{"compound": "the gas-phase dissociation HfF4(thf) → HfF3(thf) + F", "system": "thf: tetrahydrofuran", "method": "B2GP-PLYP-D3(BJ)//ωB97X-D3(BJ)", "remark": "not checked against measurements", "0 K bond dissociation energy [eV]": 7.02}
{"compound": "gas-phase dissociation AsCl2(OtBu) → AsCl(OtBu) + Cl", "method": "B2GP-PLYP-D3(BJ)//ωB97X-D3(BJ)", "remark": "not checked against measurements", "0 K bond dissociation energy [eV]": 3.27}
{"compound": "the gas-phase dissociation InMe2(OMe) → InMe2 + OCH3", "method": "ωB97M-V//ωB97X-D3(BJ)", "remark": "not checked against measurements", "0 K bond dissociation energy [eV]": 3.35}
{"compound": "gas-phase dissociation InMePh → InPh + CH3", "method": "B2GP-PLYP-D3(BJ)//ωB97X-D3(BJ)", "remark": "not checked against measurements", "0 K bond dissociation energy [eV]": 0.94}
{"compound": "the gas-phase dissociation SnH2F2 → SnH2F + F", "method": "CCSD(T)//ωB97X-D3(BJ)", "remark": "not checked against measurements", "0 K bond dissociation energy [eV]": 5.12}
{"compound": "gas-phase dissociation HfCl3(dmp) → HfCl2(dmp) + Cl", "system": "dmp: 3-dimethylaminopropyl", "method": "PBE0-D3(BJ)//ωB97X-D3(BJ)", "remark": "not checked against measurements", "0 K bond dissociation energy [eV]": 5.30}
{"compound": "the gas-phase dissociation Si(tBu)Cl2 → SiCl2 + tBu", "method": "PBE0-D3(BJ)//ωB97X-D3(BJ)", "remark": "not checked against measurements", "0 K bond dissociation energy [eV]": 1.74}
{"compound": "gas-phase dissociation Mo(C2Me2)(CO)4 → Mo(C2Me2)(CO)3 + CO", "system": "C2Me2: 2-butyne", "method": "ωB97M-V//ωB97X-D3(BJ)", "remark": "not checked against measurements", "0 K bond dissociation energy [eV]": 1.59}
{"compound": "TiOF → TiO + F (gas phase)", "method": "ωB97M-V//ωB97X-D3(BJ)", "remark": "not checked against measurements", "0 K bond dissociation energy [eV]": 5.94}
{"compound": "gas-phase dissociation Ru(chd)(CO)2 → Ru(CO)2 + chd", "system": "chd: 1,3-cyclohexadiene", "method": "PBE0-D3(BJ)//ωB97X-D3(BJ)", "remark": "not checked against measurements", "0 K bond dissociation energy [eV]": 2.74}
{"compound": "the gas-phase dissociation MoO2Cl2(OMe2) → MoO2Cl2 + Me2O", "method": "PBE0-D3(BJ)//ωB97X-D3(BJ)", "remark": "not checked against measurements", "0 K bond dissociation energy [eV]": 0.41}
{"compound": "IrHCl3 → IrHCl2 + Cl (gas phase)", "method": "B2GP-PLYP-D3(BJ)//ωB97X-D3(BJ)", "remark": "not checked against measurements", "0 K bond dissociation energy [eV]": 2.45}